Calculated properties

Li4HgTeO6 (C2, No. 5) by r²SCAN → G-modulus 31 GPa, Young's modulus of elasticity 83 GPa
Ti4V2O13 (C2/m, No. 12) by r²SCAN+rVV10 → enthalpy of formation -3.02 eV atom⁻¹
Y2Mg7OsAu8Sn9 (Imm2, No. 44), (010)-oriented surface by RPBE → adsorption energy of atomic hydrogen at the GGA-RPBE level -0.14 eV, adsorption energy of atomic sulfur at the GGA-RPBE level -1.38 eV, RPBE adsorption energy of H relative to that of S 1.24 eV
Ti2Nb4Cd4Al2C3 (P-3m1, No. 164) by r²SCAN+rVV10 → net magnetization 0.00 μB/atom
ScTi2Mo2Tc2 (R-3m, No. 166), (11-23)-oriented surface by r²SCAN → electron work function 3.80 eV
Ba2SeF2 (I4/mmm, No. 139) by r²SCAN+rVV10 → enthalpy of formation -3.48 eV atom⁻¹
Ba3HfTi2N6 (C2/m) by r²SCAN → G-modulus 47 GPa, Young's modulus of elasticity 124 GPa
ZrBe2 (P6/mmm, No. 191) by r²SCAN → net magnetization 0.00 μB/atom
NaMn4CoBi4 (C2/m) by r²SCAN → crystal density 8.31 g/cm^3, energy relative to competing phases 145 meV per atom, cohesive energy of the solid 2.82 eV atom⁻¹, N(EF) 0.38 per eV per atom
CaLaAgHgO4 (P2/m, No. 10) by DD-r²SCANH with spin-orbit coupling → calculated bandgap 4.36 eV
hexagonal La2O3 (P-3m1) by r²SCAN → net magnetization 0.00 μB/atom
ZnSeO3 (Pnma, No. 62) by HSE → calculated Eg^dir 5.36 eV, crystal density 5.51 g/cm^3, energy relative to competing phases 71 meV per atom; vs experiment: ZnSeO3 (α): density = 3.94 g/cm³
Cd2BeO3 (Cmcm, No. 63) by r²SCAN → enthalpy of formation -1.64 eV atom⁻¹
Na2Hf6N7 (R-3m, No. 166), (0001)-oriented surface by r²SCAN+rVV10 → surface energy σ 0.54 J m-2
KSnBr3 (Pnma, No. 62) by HSE → volume per atom 36.1 Å³ per atom
CaMgPI (P-3m1, No. 164) by HSE → enthalpy of formation -1.34 eV atom⁻¹
Zr2Ti6N8Te (Cmmm, No. 65), He interstitial defect by r²SCAN → ΔM_tot of the cell on adding one He atom 0.00 Bohr magnetons
Zn2SnSiAs4 (I-4, No. 82) by r²SCAN → crystal density 5.14 g/cm^3, energy relative to competing phases 7 meV per atom, cohesive energy of the solid 3.06 eV atom⁻¹
GaPaO4 (P2/c), neutral O vacancy, O-rich by r²SCAN → E_form 5.22 eV
BaAlSi (P-6m2, No. 187) by r²SCAN → enthalpy of formation -0.47 eV atom⁻¹
Na17CaMg18RhBi17 (Cm), (001) surface by r²SCAN (remark: on the Na8Ca side of (001), C next to Ca and Rh, H to Rh) → r2SCAN E_act for CH4_ads dissociation 0.61 eV, dissociative adsorption barrier of gas-phase CH4 (r2SCAN) 0.53 eV, r2SCAN energy of CH4 fragments coadsorbed on neighboring sites -0.36 eV, transition-state energy ETS for dissociative adsorption of CH4 (r²SCAN) 0.53 eV
CuBO2 (I-42d, No. 122) by r²SCAN → G-modulus 80 GPa, Young's modulus of elasticity 214 GPa
Ca4Sc7ZrO16 (Pmc21), (010) surface by r²SCAN → surface energy σ 0.99 J m-2
VB2O4 (C2/c, No. 15) by r²SCAN+U → K0 203 GPa
RuIrGa3 (I4mm, No. 107), (107)-oriented surface by r²SCAN → surface energy σ 1.49 J m-2
RaPb2TeSe2 (P-3m1, No. 164), (12-32)-oriented surface by r²SCAN+rVV10 → surface energy σ 0.45 J m-2
Th2Tc2FeCoSi4 (Ibam, No. 72), (001)-oriented surface by r²SCAN → surface energy σ 1.62 J m-2
Zn4PSeSBr (I-4, No. 82) by HSE → net magnetization 0.00 μB/atom
BaAu2Te2 (Fmmm, No. 69) by HSE → calculated bandgap 1.20 eV
LaZr2N4 (Pnma, No. 62) by r²SCAN → G-modulus 82 GPa, Young's modulus of elasticity 214 GPa
Cs2KYH6 (R-3m) by r²SCAN → volume per atom 23.6 Å³ per atom
Ti11VSi6 (P-31m), interstitial O by r²SCAN → single-atom oxygen binding energy in the host 2.93 eV, partial atomic volume of a single added O atom 8.6 Å^3, ΔM_tot of the cell on adding one O atom 0.19 Bohr magnetons